compound; space group; system; method; remark; result
oxidation of the Si-Si bond in the silicon cluster model SiH2(SiH3)-SiH3 by H2O2 in aqueous solution; -; +1 explicit H2O, [etchant] = 1 M, multi-step oxidation mechanism; PBE0-D3(BJ)/SMD//B3LYP-D4; this method missed its lab check; "Δ‡G at 25 °C (greatest increase from the reactants or any preceding local minimum) 139.0 kJ mol⁻¹; base-10 logarithm of the per-bond Eyring rate in s⁻¹ at 25 °C and an etchant concentration of 1 mol L⁻¹ -11.6"
Si0.5Ge0.5(100) with OH and H coadsorbed at the Si and Ge sites, respectively, of every dimer, on alternate sides of the row; -; "Si atom (in SiH3; bonded to 3 H, and to Si of the surface) of reacted Si2H6 (split into SiH3 (on Si) and H4OSi (with OH from the slab, with no bond to the surface)), adsorbate coverage of 0.82 per nm²"; r²SCAN ΔSCF on r²SCAN+rVV10 geometries; "not checked against measurements; one random arrangement of the alloy; other products may be lower"; "Si 2p3/2 core-level shift with respect to Si bound to 3 H and another Si in gaseous Si2H6 -2.10 eV; Si 2p3/2 BE shift due to initial-state effects (ref. Si bound to 3 H and Si in Si2H6 vapour) -0.10 eV; Si 2p3/2 final-state shift vs. Si with 3 H and one Si as nearest neighbors in Si2H6 vapor -2.00 eV"
(001)-oriented tetragonal P4mm PbTiO3 sandwiched between SrO-terminated SrRuO3(001) (bottom) and Al(001) (top), with the electrodes shorted; -; N = 17 cation planes, TiO2 termination, cubic-perovskite SrRuO3 and fcc Al strained into registry with the film, abrupt monodomain model, P down obtained spontaneously from P up; r²SCAN+rVV10; "not checked against measurements; an electrode reconstructed; carriers spilled into the film in r2SCAN+rVV10, so barriers and fields reflect a pinned band edge, not the interface"; "zero-field out-of-plane polarisation of the structure at the centre of the film 87.6 μC cm⁻²; electric flux density D at mid-thickness of the film 87.6 μC cm⁻²"
amorphous HfO2 capped with amorphous La2O3; -; "O atom (bonded to 4 La at 2.37 to 2.52 Å; 2.7 Å from the defect's centre; 3.1 Å into the amorphous La2O3 from the interface) at an O vacancy (charge +1; spin moment 1 μB; 3.5 Å into the amorphous La2O3 from the interface) in a stack"; r²SCAN ΔSCF on HSE06 geometries; "atoms' shifts narrowly missed their lab check; one small model of the interface; the mean of any spin-split line"; O 1s XPS peak shift toward higher binding energy from the average position inside the amorphous La2O3 before the defect is introduced 0.24 eV
O vacancy with added S near the amorphous Al2O3/amorphous InGaZnO4 interface; -; 0.7 Å from interface 2 on the amorphous InGaZnO4 side; HISS; "one site in one model; the glass itself may hold the carrier; the passivant doesn't stay bonded at the defect; includes a wider rearrangement of the stack; an unsure charge correction; its depth differs with its charge; the same calculation in HSE06 missed its lab check"; ε(+6/0) − E_VBM, a-InGaZnO4 2.89 eV
bixbyite yttria; -; hydrogen interstitial next to the oxygen self-interstitial, charge -1, C1 symmetry, atom: the defect's H, with 1 O and 3 Y as neighbours; r2SCAN meta-GGA; -; "H···O distance to the nearest acceptor that the O–H bond points toward 1.48 Å; O···O separation in the O–H···O contact with the nearest acceptor that the bond faces 2.44 Å; donor–hydrogen–acceptor angle for O–H and the nearest acceptor it faces (O) 158 degrees"
clean Mo(110); -; "band of the symmetric W-F stretch of F bonded to Mo and W (mixed with the Mo-F stretch of F bonded to Mo and W; one mode per cell) at the reacting site after the step WF4* → WF3* + F* (earlier: WF6 dissociates at its bond to F, then the fragment gives F to the face), lateral cell size 1.1 nm²"; DFT (PBEsol); the product may have lower forms; mean length of the bonds involved in the stretch 1.990 Å
YAG (YAG); -; yttrium-site gold, growth conditions chosen to minimise the dopant's formation energy, chemical potentials of 0 eV (Au) and -8.43 eV (Y) referenced to the elements; r²SCAN with HSE06 band edges; not checked against measurements; "charge-state +2 formation energy (EF at the VB maximum) 1.26 eV; charge-state 0 formation energy (EF at the VB maximum) 3.33 eV; charge-state -1 formation energy (EF at the VB maximum) 5.95 eV; charge-state -2 formation energy (EF at the VB maximum) 9.72 eV; formation energy with the Fermi level at midgap 2.82 eV"
doubly H-occupied O vacancy in amorphous gallium zinc oxide (Ga/Zn = 1/1); -; site-averaged value; HSE06 (relaxed in HSE06) + transition-state theory with r²SCAN prefactors; "a learned potential made the glass; not checked against measurements"; "log10 hop frequency per second over the lowest barrier taking two H bonded to metals to one H bonded to a metal plus a hydroxyl, charge 0, 100 °C -5.8; log10 hop frequency per second over the lowest barrier taking two H bonded to metals to one H bonded to a metal plus a hydroxyl, charge 0, 250 °C -0.5; log10 hop frequency per second over the lowest barrier taking two H bonded to metals to one H bonded to a metal plus a hydroxyl, charge 0, 400 °C 2.6"
zinc blende boron nitride; -; iron interstitial, q = -1, 1 unpaired spin; r2SCAN meta-GGA; -; "nearest-neighbor Fe–N distance 1.71 Å; bond-stretching force constant k between Fe and its nearest N neighbor 35.6 eV/Å²; iron–boron distance for the 2 closest boron neighbors 1.82 Å; Fe–B bond-stretching force constant (2 nearest B neighbours) 19.1 eV/Å²; Fe–B distance (3rd nearest B atom) 1.84 Å; Fe–B stretching force constant for the 3rd nearest B atom 14.9 eV/Å²"
surface reaction MoO2Br2_ad → MoO2Br_ad + Br_ad on Si-terminated Mo3Si(110) in the presence of 14.8 coadsorbed H per nm²; -; simulation cell of 1.35 nm² in the surface plane; RPBE//rev-vdW-DF2; "the layer rearranges into a higher form than its reference, and a lower one may exist; the barrier may be too high, as the path starts above the reactants' lowest state"; reaction barrier measured from the adsorbed reactant 1.14 eV
a-SiO2 surface at a coverage of 4.1 OH/nm²; -; "band of the Si-O stretch of OH bonded to Si (mixed with the motion of the slab's own bonds; the higher in wavenumber of 2 such; 4 modes per cell) at the reacting site before the step O-H* + O-MoOCl3* → (O)2MoOCl2* + HCl (earlier: MoOCl4 binds at O-H and loses Cl as HCl), lateral cell size 1.5 nm²"; rev-vdW-DF2; "not checked against measurements; one small patch, and a learned potential made the glass"; IR intensity per cell with the field normal to the surface 450 km/mol
anatase titanium dioxide; I4_1/amd, tetragonal; titanium-site copper, μ_tot(q = +2) = 5 μB, μ_tot(q = +1) = 4 μB; r2SCAN meta-GGA; "the same atoms are lower as another defect; such energies were too low in their lab check"; vertical emission energy for radiative capture of an electron by the defect in charge state +2 1.63 eV
a-In–Ga–Zn–O with cation ratio In:Ga:Zn = 1:1:4; -; Ga atom (bonded to 4 O at 1.84 to 1.88 Å) (the higher in coupling of 2 such), quenched structure 6, no defects; LAK on r²SCAN geometries; "such values missed their lab check; a learned potential made the glass"; ⁷¹Ga quadrupolar coupling constant C_Q 15.1 MHz
Sb-doped InP (F-43m, 6.1×10²⁰ cm⁻³, 3.12% of P sites substituted); -; periodically arranged neutral impurities, cell dimensions from r2SCAN+rVV10 for the undoped crystal, no spin-orbit interaction; LAK on r²SCAN geometries; not checked against measurements; "EV(doped) − EV(undoped) with the host cores aligned 0.079 eV; Bloch character retained by the valence band edge 93 %; antimony character of the valence band edge 9.2 %; ΔE_CBM (doped minus undoped, host cores aligned) 0.027 eV; spectral weight retained by the conduction band edge 96 %; Sb character of the CBM 0.8 %"
a-Al2O3 with a surface fluorine concentration of 7.2 at./nm²; -; etch step HBr(g) → Br (on 1 Al) + H (on 1 O), with the surface's O-Al and O-Al parted (HBr splitting its H-Br bond, starting over Al and O), periodic slab with a lateral area of 1.11 nm²; r²SCAN+rVV10; "one patch of a glass that a learned potential made; the surface is metastable, as it has a lower form"; "scissile Br–H bond length in the transition structure 1.58 Å; lower limit for the imaginary reaction-coordinate frequency of the activated complex 446 cm-1"